Formula & Symmetry & Theory & Result \\
\hline
AuIn$_{5}$S$_{8}$ & F$\bar{4}$3m & r2SCAN meta-GGA & G-modulus 22.2 GPa; Young's modulus E 60.9 GPa; transverse contraction ratio 0.37; calculated density 5.33 g cm⁻³; bulk modulus of elasticity 76.6 GPa; A^U 1.4 \\
CaPt$_{2}$Al$_{9}$ & I4$_{1}$/amd & r2SCAN meta-GGA & per-atom electron population of the occupied Pt(5d) states 9.0; normalized first moment of the occupied Pt 5d projected density of states about E$_{F}$ -4.95 eV; per-atom electron population of the occupied Al(3p) states 2.3; normalized first moment of the occupied Al 3p projected density of states about E$_{F}$ -4.41 eV \\
VNi$_{8}$B$_{2}$ & C2/m & r2SCAN meta-GGA & unscreened free-carrier plasma energy ħω_p 3.21 eV; smallest principal Drude plasma energy ħω_p 2.86 eV; lowest volume plasmon energy E$_{p}$ 14.30 eV; LSPR quality factor −ε′/ε″ (λ = 633 nm) 0.25; solar-weighted absorptance of an optically thick sample 36 %; fraction of daylight transmitted by a 10-nm-thick film 16 % \\
NaYbSiO$_{4}$ & Pnma & r2SCAN meta-GGA & average Bader charge of Na 0.88 e; average Bader charge of Yb 2.23 e; average Bader charge of Si 3.30 e; average Bader charge of O -1.60 e \\
MnPaAsO$_{6}$ & P$\bar{3}$1c & r2SCAN+U shifted to the HSE06 gap & refractive index at 589 nm (E ⊥ c) 2.15; index of refraction along c at a wavelength of 589 nm 1.97 \\
Sc$_{5}$Rh$_{2}$Ga$_{5}$ & Immm & r2SCAN meta-GGA & L* (CIELAB colour) 76; CIELAB a* 0.00; colour coordinate b* 0.00; C* 0.00 \\
Cs$_{2}$Ga$_{6}$Ge$_{3}$Te$_{14}$ & P$\bar{3}$m1 & r2SCAN+rVV10 & splitting of the top two valence bands 0.51 eV \\
SrYSi$_{3}$ & Cmcm & r2SCAN meta-GGA & unscreened free-carrier plasma energy ħω_p 3.34 eV; smallest principal Drude plasma energy ħω_p 2.29 eV; lowest volume plasmon energy E$_{p}$ 14.25 eV; LSPR quality factor −ε′/ε″ (λ = 633 nm) 0.17; solar-weighted absorptance of an optically thick sample 48 %; fraction of daylight transmitted by a 10-nm-thick film 45 % \\
CaIr2AlSi & P4/nmm & r2SCAN meta-GGA & C$_{abs}$/V of a small sphere in water (400–700 nm) 17 μm²/μm³; C$_{abs}$/V of a small sphere in water (700–1350 nm) 5.1 μm²/μm³ \\
Pa$_{2}$TeS & R$\bar{3}$m & HSE06 hybrid DFT & calculated electronic band gap 0.00 eV \\
BaPtSb$_{2}$ & Cmcm & r2SCAN+rVV10 & atomic volume 27.8 A^3/atom \\
Mg$_{2}$HfIn$_{3}$ & Cmmm & r2SCAN meta-GGA & principal component of the electric field gradient at the magnesium site -0.63 ×10²¹ V/m²; EFG asymmetry parameter η at the Mg site 0.72; Mg quadrupolar coupling constant C$_{Q}$ (absolute value) 3.04 MHz; highest pure quadrupole resonance frequency of magnesium 0.842 MHz; principal component of the electric field gradient at the hafnium site -6.26 ×10²¹ V/m²; EFG asymmetry parameter η at the Hf site 0.18 \\
Ba$_{2}$YSe$_{3}$ & C2/m & r2SCAN+rVV10 & principal component of the electric field gradient at the yttrium site 0.78 ×10²¹ V/m²; EFG asymmetry parameter η at the Y site 0.49 \\
BaPtZn$_{2}$ & R$\bar{3}$m & r2SCAN meta-GGA & ħω_p 4.77 eV; r.m.s. Fermi speed 6.88 ×10⁵ m/s; figure of merit ρ$_{0λ}$ 17.0 ×10⁻¹⁶ Ω m²; minimum unscreened plasma frequency 2.38 eV; max. plasma freq. 5.60 eV; best-axis ρλ 13.0 ×10⁻¹⁶ Ω m² \\
LaCeH$_{2}$I$_{4}$ & P$\bar{6}$m2 & r2SCAN+rVV10 & 300 K effective density of valence-band states N$_{V}$ 2.6e+20 per cm³; energy separation to the next valence band of the same spin 1.66 eV; energy distance to the opposite-spin VBM 1.61 eV \\
NiPt$_{6}$Al & Fmmm & r2SCAN meta-GGA & local magnetic moment on Ni 0.93 Bohr magnetons \\